DFT results

CdHgS2 in P4/mmm was studied in r²SCAN+rVV10, where its reflectivity at 589 nm equals 29.77 %, its refractive index n (λ = 589 nm) equals 3.384, its extinction coefficient at 589 nm equals 0.234, its refractive index n (λ = 193 nm) equals 1.333 and its extinction coefficient at 193 nm equals 1.722.

A (100)-oriented surface of BaCoO3 in Cmcm (8.5 Å film) was studied in r²SCAN+rVV10 (remark: doubtful: the smearing may have much effect on the result), where its magnetic moment equals 0.58 μ_B/atom.

Within DFT-PBEsol, TaMn3Ni12 in P4/mmm is found to have a bulk modulus B_0 of 212 GPa.

Ir6Zn5Ge in Cmmm was studied in DFT (LDA) (remark: doubtful: it includes the strain energy of another functional's geometry), where its ΔE_f equals -0.21 eV atom⁻¹.

Within PBEsol+DMFT, PtPd6Ag2 in C2/m is found to have a largest long-lived d-shell local moment in the paramagnetic state of 0.088 Bohr magnetons, a max. d-shell μ_inst of 0.726 Bohr magnetons and a QP mass enhancement of 1.109.

A (010)-oriented surface of Sr2CaP4 in Fdd2 (8.6 Å film) was studied in DFT-HSE06, where its calculated minimum vertical band gap equals 1.700 eV.

Within DFT-HSE06, a neutral Zr-site vacancy (14-fold site) in Zr3Ru4Ga in R-3m (32-atom cell) is found to have a density of states N(E) averaged over approximately E_F ± 0.4 eV of 0.381 states/eV per atom.

Ba3SrMg2S4Br4 in Amm2 was studied in AM05 (remark: doubtful: it includes the strain energy of another functional's geometry), where its mixing energy relative to Ba2MgS2Br2 and Sr2MgS2Br2 in the I4/mmm structure equals 1.725 meV atom⁻¹.

Within HSE03, a (100)-oriented surface of La2NiGaSi2 in Imm2 (8.3 Å film) is found to have a work function Φ of 3.26 eV.

Within DFT-PBEsol, HfNbWC3 in P3m1 is found to have a density of states N(E) averaged over approximately E_F ± 0.2 eV of 0.335 states/eV per atom, a modulus of rigidity (Hill average) of 207.1 GPa, a Hill-averaged Young's modulus of 510.3 GPa, a C11 of 573.6 GPa, a C12 of 157.3 GPa and a C13 of 214.4 GPa.

A neutral Mg-site vacancy in MgMoF6 in R-3 (32-atom cell, from the pure elements) was studied in DFT-PBEsol (remark: doubtful), where its formation enthalpy equals 4.79 eV.

Within DFT-PBEsol, Nb3V2W3 in Cmmm is found to have a V/N of 15.7 A^3/atom.

A (11-20)-oriented surface of In2AlNAs2 in P3m1 (5.9 Å film) was studied in DFT-PBEsol, where its E_vac − E_VBM equals 4.97 eV.

Within BEEF-vdW, substitutional P on the N site (site 1 of 4) in Y3Sc5N8 in C2/m (1 in 16) is found to have a calculated HOMO-LUMO gap of 0.000 eV.

Within DFT-r2SCAN, a neutral Sc-site vacancy in Sr2Sc2Bi2S in I4/mmm (35-atom cell) is found to have an average displacement of first-nearest-neighbor atoms away from the defect site of -0.184 angstrom and a maximum host-atom displacement Δr_max of 0.184 angstrom.

Within DFT-HSE06, Ga4Al2N5P in Cm is found to have a calculated largest spacing between adjacent energy levels near the Fermi level of 0.988 eV and a calculated HOMO-LUMO gap of 0.988 eV.